Q: What does r²SCAN with the coupling to phonons give for Ti4SiC3 (P63/mmc)?
A: The Sommerfeld constant γ from r2SCAN is 11.31 mJ/(mol K²).

Q: What does r²SCAN with the coupling to phonons give for Ac2PbSe (actinium lead selenide) (Cmcm)?
A: The Sommerfeld constant γ from r2SCAN is 10.70 mJ/(mol K²).

Task: estimate the r²SCAN with the coupling to phonons result for Be3AlTi4N7 (beryllium aluminum titanium nitride) (P3m1).
Answer: Sommerfeld constant γ from r2SCAN 13.14 mJ/(mol K²)

Q: What does r²SCAN with the coupling to phonons give for intermetallic HgZn10Tl (I41/amd)?
A: The Sommerfeld constant γ from r2SCAN is 9.56 mJ/(mol K²).

Task: estimate the r²SCAN with the coupling to phonons result for Nb6SnAs (niobium tin arsenide) (F4132).
Answer: Sommerfeld constant γ from r2SCAN 32.40 mJ/(mol K²)

Q: What does r²SCAN with the coupling to phonons give for Li2ScTiB6 (lithium scandium titanium boride) (P3m1)?
A: The Sommerfeld constant γ from r2SCAN is 6.60 mJ/(mol K²).

Task: estimate the r²SCAN with the coupling to phonons result for HfTaCN (P4/mmm).
Answer: Sommerfeld constant γ from r2SCAN 5.75 mJ/(mol K²)

Task: estimate the r²SCAN with the coupling to phonons result for zeta′-Au5Sn.
Answer: Sommerfeld constant γ from r2SCAN 6.07 mJ/(mol K²)

Task: estimate the r²SCAN with the coupling to phonons result for LaRu2As2 (I4/mmm).
Answer: Sommerfeld constant γ from r2SCAN 13.30 mJ/(mol K²)

Q: What does r²SCAN with the coupling to phonons give for Zr6N5 (zirconium nitride) (C2/m)?
A: The Sommerfeld constant γ from r2SCAN is 17.72 mJ/(mol K²).

Q: What does r²SCAN with the coupling to phonons give for Y2Ta3Ge4 (yttrium tantalum germanide) (P21/c)?
A: The Sommerfeld constant γ from r2SCAN is 11.55 mJ/(mol K²).

Q: What does r²SCAN with the coupling to phonons give for SrPd2Ge (strontium palladium germanide) (R-3m)?
A: The Sommerfeld constant γ from r2SCAN is 6.95 mJ/(mol K²).

Q: What does r²SCAN with the coupling to phonons give for intermetallic Ti2Pt15Sn3 (R-3m)?
A: The Sommerfeld constant γ from r2SCAN is 14.13 mJ/(mol K²).

Q: What does r²SCAN with the coupling to phonons give for TbScSe2 (terbium scandium selenide) (R-3m)?
A: The Sommerfeld constant γ from r2SCAN is 9.30 mJ/(mol K²).

Q: What does r²SCAN with the coupling to phonons give for Li2Ta3S6 (lithium tantalum sulfide) (P63/mcm)?
A: The Sommerfeld constant γ from r2SCAN is 10.34 mJ/(mol K²).

Q: What does r²SCAN with the coupling to phonons give for intermetallic HfTa3Ir4Sn4 (P-43m)?
A: The Sommerfeld constant γ from r2SCAN is 35.40 mJ/(mol K²).

Task: estimate the r²SCAN with the coupling to phonons result for PmPt2B2C (I4/mmm).
Answer: Sommerfeld constant γ from r2SCAN 10.04 mJ/(mol K²)

Q: What does r²SCAN with the coupling to phonons give for PdAu3Sb4 (palladium gold antimonide) (P-3m1)?
A: The Sommerfeld constant γ from r2SCAN is 10.51 mJ/(mol K²).

Q: What does r²SCAN with the coupling to phonons give for Hf6NbN8 (hafnium niobium nitride) (Fm-3m)?
A: The Sommerfeld constant γ from r2SCAN is 20.65 mJ/(mol K²).

Q: What does r²SCAN with the coupling to phonons give for intermetallic Au2In3 (P-3m1)?
A: The Sommerfeld constant γ from r2SCAN is 7.20 mJ/(mol K²).

Q: What does r²SCAN with the coupling to phonons give for Nb6C5H (C2/m)?
A: The Sommerfeld constant γ from r2SCAN is 17.14 mJ/(mol K²).

Q: What does r²SCAN with the coupling to phonons give for Hf6TaN8 (hafnium tantalum nitride) (Fm-3m)?
A: The Sommerfeld constant γ from r2SCAN is 17.69 mJ/(mol K²).

Q: What does r²SCAN with the coupling to phonons give for HoS (holmium sulfide) (Fm-3m)?
A: The Sommerfeld constant γ from r2SCAN is 3.40 mJ/(mol K²).

Q: What does r²SCAN with the coupling to phonons give for Li4IrN2 (P63/mmc)?
A: The Sommerfeld constant γ from r2SCAN is 5.07 mJ/(mol K²).